DFT results

Br-covered Rh(111) at a coverage of 5.4 Br atoms/nm², starting from the clean surface, 0.75 nm² cell / r2SCAN+rVV10 (remark: from a provisional projection; r2SCAN+rVV10's magnetism here may be an artefact) / avg. Br-Rh ICOHP (fcc hollow, added Br bonded to 3 Rh) -1.69 eV / mean ICOBI bond order of the Br–Rh bonds of an fcc-site Br adatom bonded to 3 Rh 0.27
the gas-phase dissociation MnCp(CO)2(NCMe)⁻ (in loosely held pieces) → MnCp(CO)2⁻ + MeCN, NCMe: acetonitrile / ωB97M-V//ωB97X-D3(BJ) (remark: not checked against measurements; the double hybrid and the other functionals disagree; the ion may have a lower form) / ΔE_diss(0 K) 0.52 eV
reaction [CH3][N]1[Si]2[N]([CH3])[C]12[CH3]* → cyclo[C(CH3)(NCH3)N(CH3)Si]* on Ni/Si-terminated NiSi(010) (axes b < a < c) / harmonic transition-state theory on optB88-vdW//rev-vdW-DF2 (remark: the same calculation in rev-vdW-DF2 missed its lab check on barriers; further bonds break past the saddle) / log10 of the forward rate constant in s⁻¹ at 200 °C 7.2 / log10 of the forward rate constant in s⁻¹ at 300 °C 7.8 / log10 of the forward rate constant in s⁻¹ at 400 °C 8.2
Cu (Fm-3m), random substitution of copper by sulfur, 2.9 per 100 lattice sites / r2SCAN on PBEsol geometries / g(EF), electronic density of states per atom at the Fermi level 0.28 states/(eV atom)
•Si≡Si3 defect near the HfSiO4/Si(001) interface, 0.5 Å into the Si from interface 2, the lower (001) face of Si against HfSiO4, total charge 0, reaction: Si• + H2O → Si-OH + H / RPBE (remark: one path at one site in one model; the released atom ends up bonded, not free; an end point may not be fully relaxed; the path dips below its start; not checked against measurements) / energy of the initial state with respect to the neutral dangling bond plus free H2O 0.32 eV
polar orthorhombic (Pca21) ZrO2 with Al on 3.12% of the cation sites and V on 3.12% of the cation sites, stress-free, one quasi-random Zr30AlVO64 cell / DFT (PBEsol) (remark: not checked against measurements) / unit-cell dimension a 5.269 angstrom / b 5.032 angstrom / lattice constant c 5.058 angstrom
pristine W(110) slab, band of the Mo-C stretch of C bonded to Mo and O (mixed with the skeletal bend at C bonded to Mo and O; 2 modes per cell) at the reacting site after the step Mo(CO)6 → Mo(CO)5* + CO*, 1.1 nm² cell / DFT (PBEsol) (remark: the product may have lower forms) / average length of the stretching bonds 2.031 angstrom
3C-SiC, complex formed by the Si vacancy and N substituting for C, 3C polytype, charge -1, spin 1, about C3v symmetry, nucleus: C with 3 Si at 1.82 to 1.83 Å, with the most spin, mean of 3 alike / r2SCAN on HSE06 geometries / spin-up minus spin-down electron count in the atom's Voronoi cell 0.533 electrons
(100) surface of LiF, ligand transfer F* + BFCl2 → Cl* + BF2Cl, which hands Cl to a top Li atom (originally bonded to 5 F), 1.18 nm² cell / HSE06-D3(BJ)//r2SCAN+rVV10 (remark: r2SCAN+rVV10 missed its lab check on barriers; a higher saddle may lie on the way; a lower path may exist; the saddle covers only a later part of the step; the saddle covers only part of the step) / reverse barrier from the adsorbed products 0.32 eV
amorphous In-Ga-O with In:Ga = 1:2, O atom (bonded to 3 Ga; 3.18 Å from the defect) at an O vacancy with one H 2.7 Å away (charge -1; as H on metal; the missing O was bonded to 1 In and 2 Ga; the metals nearest to the vacant site are Ga at 0.8 Å, In at 2.3 Å, Ga at 2.8 Å, Ga at 3.2 Å and Ga at 3.5 Å) / LAK on r2SCAN geometries (remark: such values missed their lab check; a learned potential made the glass; metals trap two of the electrons, and in HSE06 such forms are almost never as stable as charge +1) / C_Q(¹⁷O) 5.27 MHz
the reaction CHOH* → HCO* + H* on Ir(100) / RPBE//rev-vdW-DF2 / reaction barrier measured from the adsorbed reactant 0.46 eV
zircon (ZrSiO4), Y substituting for Zr, charge +1, spin 1, about C1 symmetry, nucleus: O with 1 Si at 1.60 Å, 1 Zr at 2.17 Å and 1 Y at 2.34 Å, 3.15 Å from the atom with the most spin / HSE06 hybrid DFT / isotropic ¹⁷O hyperfine constant A_iso -1.83 MHz / ¹⁷O anisotropic hfi parameter (A∥ − a)/2 -6.05 MHz / CQ(¹⁷O) 3.55 MHz / quadrupole asymmetry parameter 0.55 / spin-up minus spin-down electron count in the atom's Voronoi cell 0.066 electrons / site-projected net spin of s character (PAW sphere) 0.001 electrons
cubic Y2O3 (Ia-3), Si on Y's site next to a vacancy of Y, charge -1, spin 1/2, on the Y site with 6 O at a mean 2.28 Å and the Y site with 6 O at a mean 2.28 Å, about C1 symmetry, nucleus: O with 4 Y at 2.21 to 2.33 Å, 2.78 Å from the atom with the most spin / r2SCAN on HSE06 geometries (remark: this charge is never the stable one; in a test radical the isotropic part was over 25% off the all-electron value) / isotropic ¹⁷O hyperfine constant A_iso -13.6 MHz / ¹⁷O anisotropic hfi parameter (A∥ − a)/2 -8.99 MHz
the aqueous cleavage of the Mo-O bond of MoO2(OH)-OMoO2OH (a cluster model of MoO3) by HF2⁻, 2 further explicit waters, etchant at 1 mol/L, a path on which the metal first binds the new group / r2SCAN-D4/SMD//B3LYP-D4 (remark: this method missed its lab check; the change with temperature is unreliable; the metal has fewer neighbors than in many solids, so may react far more easily than its film; the metal may hold too few waters; ωB97M-V's barriers on metals are below measured ones; forms with a further bridge, which can be much lower, were left out) / log10(k_Eyring/s⁻¹) per bond at 80 °C with 1 mol/L etchant 8.6
monoclinic HfO2 (P21/c), Ba on Hf's site next to interstitial Li, charge 0, spin 1/2, about C1 symmetry, nucleus: O with 1 O at 2.06 Å and 3 Hf at 2.13 to 2.30 Å, with the most spin / DD-PBE0 on HSE06 geometries (remark: this charge is never the stable one) / isotropic ¹⁷O hyperfine constant A_iso -74.6 MHz / ¹⁷O anisotropic hfi parameter (A∥ − a)/2 -97.7 MHz / CQ(¹⁷O) -8.70 MHz / spin-up minus spin-down electron count in the atom's Voronoi cell 0.593 electrons
single Sb adatom at a close-packed step of fcc Co(100) / transition-state theory on r2SCAN+rVV10 with RPBE's prefactor (remark: this method missed its lab check on barriers; the prefactor is assumed, and may be tenfold off) / rate constant k(25 °C) per path for descent of the step by the exchange mechanism 0.083 s⁻¹ / rate constant k(100 °C) per path for descent of the step by the exchange mechanism 41 s⁻¹ / rate constant k(250 °C) per path for descent of the step by the exchange mechanism 49000 s⁻¹ / rate constant k(400 °C) per path for descent of the step by the exchange mechanism 2.5e+06 s⁻¹
interface between SiO2 and Si(001), Si dangling bond (backed by three Si, a model of the Pb1 centre) near the interface, 0.6 Å into the Si from interface 2, total charge -1, reaction: Si-H → bare Si + H in a nearby bond / HSE06 hybrid DFT (remark: one path at one site in one model; more than one step, with one saddle converged; this method missed its lab check) / energy of the transition state relative to the neutral passivated site alone and an electron at the conduction edge of Si 2.87 eV
amorphous Ga-Zn oxide (Ga:Zn = 1:5), O vacancy holding one H (charge 0; as H on metal; the missing O was bonded to 1 Ga and 2 Zn; nearest metals Ga at 1.8 Å, Zn at 1.9 Å, Zn at 1.9 Å, Zn at 3.2 Å and Zn at 3.3 Å) / LAK on r2SCAN geometries (remark: not checked against measurements; a learned potential made the glass; it may ionize in a larger cell; this form is never the stable one in HSE06) / square root of the second central moment of the full EPR spectrum due to In, Ga and H hyperfine interactions 144.9 mT / standard deviation of the full EPR spectrum due to In, Ga and H hyperfine splittings excluding the largest-contributing nucleus 3.0 mT / spin participation ratio (as a fraction of a cell of about 150 atoms) 0.030
zinc blende SiGe, Nb substituting for Si, an ordered alloy, in its lowest form at each charge / r2SCAN meta-GGA (remark: not checked against measurements) / relaxation volume in charge state 0 10.9 Å^3 / (dE_f/dε_∥)_min over orientations, (001) biaxial strain, tension positive, q = 0 -90 meV/% / upper bound over defect orientations of the formation energy change per unit tensile biaxial strain in the (001) plane, defect charge 0 -46 meV/% / lowest slope of formation energy vs. tensile strain among defect orientations, uniaxial stress along [110], charge 0 -43 meV/% / dE_f/dε for uniaxial stress ∥ [110] (ε > 0 in tension, q = 0, max. over orientations) -22 meV/%
(0001)-cut slab of B4 (wurtzite, P63mc) ZnO with 6 cationic layers and vacuum on both sides, 2×2 cell, with 3 × (OH⁻ added on the positive face and H⁺ added on the negative face) per 36 Å² cell / r2SCAN on r2SCAN+rVV10 geometries (remark: not checked against measurements; unsure, as the film's gap is nearly or fully closed in r2SCAN+rVV10; includes the effect of the field from its faces' net charge; the bare film is only metastable) / reaction energy ΔE per +/− charge pair deposited on the surfaces of the adsorbate-free slab, with H2O as reactant (negative if downhill) -1.565 eV
GaN, Pt substituting for Ga, charge -1, spin 1, about C3v symmetry, nucleus: Pt with 4 N at 2.09 to 2.18 Å, part of the defect and with the most spin / DD-PBE0 on HSE06 geometries (remark: transition-metal guests' couplings missed their lab check; the orbital term is left out, and may be large) / anisotropic ¹⁹⁵Pt hyperfine coupling constant b (A∥ = a + 2b) -83.6 MHz
an extra Cl atom in amorphous Ir45Ta55, mean over cells, without zero-point energy / RPBE on rescaled r2SCAN geometries (remark: not checked against measurements; the glass itself settled at a site, which makes this unsure; a most stable site has a host atom moved to another place, and a lower one may have been missed; a site's energy may be too low, if the glass itself settled; a learned potential made the glass) / dissolution energy per atom from gaseous Cl2 at the most stable site 1.17 eV
dissociation of adsorbed Ni(CO)4 into adsorbed Ni(CO)3 and CO on the Al/Ni-terminated NiAl(110) surface bearing 10.7 H atoms per nm², 0.94 nm² cell / rev-vdW-DF2 (remark: this method missed its lab check on clean surfaces' barriers; the saddle has no imaginary mode on a rigid slab; the layer rearranges into a higher form than its reference, and a lower one may exist; the clean surface was searched harder than the layer; the clean surface's value is doubtful) / ΔΔE_TS (covered − clean, each vs. gas phase) 1.35 eV
hydrolytic cleavage of the Si–O bond in aqueous Si(OH)2F-OH, 3 further explicit waters, in pure water, associative path / ωB97M-V/SMD//B3LYP-D4 (remark: this method missed its lab check; the change with temperature is unreliable) / ΔG‡ at 80 °C (maximum rise in G from the reactants or any prior minimum) 70.5 kJ mol⁻¹ / log10 of the pseudo-first-order Eyring rate constant per bond in s⁻¹ at 80 °C in pure water 2.4 / ΔG‡ at 160 °C (maximum rise in G from the reactants or any prior minimum) 86.7 kJ mol⁻¹ / log10 of the pseudo-first-order Eyring rate constant per bond in s⁻¹ at 160 °C in pure water 2.5
amorphous Mo36Si24N40, melt-quenched, atoms at rest / PBEsol + Kubo-Greenwood (remark: the same calculation in r2SCAN missed its lab check on glasses; the true value may be far higher, owing to localization; glasses richer in Si come out far too low; quenched so fast that a real film may be bonded otherwise; a learned potential made the glass) / ρ(T → 0) 372 μΩ cm
diamond cubic Si (Fd-3m), Au on Si's site next to B on Si's site, net spin 1 μB at charge +1 and 2 μB at charge 0 / HSE06 hybrid DFT (remark: the spin is unsure; from an extrapolated curve; such barriers missed their lab check, and real ones can be far lower) / ΔEb for electron capture, q = +1 (classical, from potential energy curves along the configuration coordinate) 1.80 eV / classical activation energy for hole capture at charge 0, from the CC diagram 0.09 eV
a single Ta adatom at a B step (with a triangular microfacet) of Mg(0001) / transition-state theory on RPBE with r2SCAN+rVV10's prefactor (remark: the same calculation in r2SCAN+rVV10 missed its lab check on barriers; only a scale, as the barrier is under 3 kT) / k_terrace per path for hopping (T = 25 °C) 8e+10 s⁻¹ / k_terrace per path for hopping (T = 100 °C) 1.4e+11 s⁻¹ / k_terrace per path for hopping (T = 250 °C) 2.7e+11 s⁻¹ / k_terrace per path for hopping (T = 400 °C) 3.8e+11 s⁻¹
interfacial Ag in the Rh(111)/Al2O3(0001) coincidence interface (alpha polymorph of Al2O3, Al-terminated), substituting on the most open Rh site, one solute atom per 0.75 nm², matched at 3:1 surface cells, rotated by 30°, Al2O3 strained by -2.2% and -2.2% / r2SCAN meta-GGA (remark: not checked against measurements; an idealized interface, with no sites tried inside the Al2O3; the cell's two interfaces act on each other across the thin layer; the host has moments that may be an artifact) / energy change on moving the solute from a substitutional site in bulk Rh to the segregation site -0.07 eV
zinc-blende GaP (F-43m), Cd on Ga's site next to Zn on Ga's site, charge -1, spin 1/2, about Cs symmetry, nucleus: P with 4 Ga at 2.35 to 2.37 Å, 3.73 Å from the atom with the most spin, mean of 2 alike / PBEsol on HSE06 geometries (remark: the isotropic part lacks core polarization; in a test radical the isotropic part was over 25% off the all-electron value) / isotropic hfcc a(³¹P) 10.4 MHz / dipolar ³¹P hyperfine coupling T (A∥ = A_iso + 2T) 9.91 MHz
AlTi2N (P6_3/mmc), V_Al–F complex, F next to 3 Ti / r2SCAN meta-GGA / energy quantum of the softest of the three localised fluorine vibrations with the host held fixed 42 meV / second-lowest of the three local vibrational mode energies of F (host atoms fixed) 42 meV / highest vibrational mode energy ħω of F (host atoms fixed) 46 meV
bixbyite In2O3 (Ia-3), N on O's site next to Ti on In's site, charge +2, on the In site with 6 O at 2.13 to 2.23 Å, atom: Ti with 1 N at 1.93 Å and 5 O at 1.98 to 2.06 Å, part of the defect / r2SCAN ΔSCF (remark: such values missed their lab check, which had only other elements) / Ti 2p core-level binding energy shift relative to substitutional Ti on the In site in charge state +1 -0.34 eV / initial-state contribution to the Ti 2p core-level shift relative to substitutional Ti on the In site in charge state +1 -0.34 eV / Ti 2p XPS shift due to final-state effects (referenced to titanium substituting for indium in the +1 charge state) 0.00 eV
Al3Ni2 (P-3m1), I diffusing interstitially, at rest I takes a site of Al and pushes that atom out, at the highest saddle for diffusion in three dimensions, I next to 6 Ni and 8 Al / r2SCAN meta-GGA / shortest I-Ni interatomic distance 2.57 angstrom / shortest I-Al interatomic distance 2.58 angstrom / distance between the I atom and the closest Al site of the perfect lattice 2.09 angstrom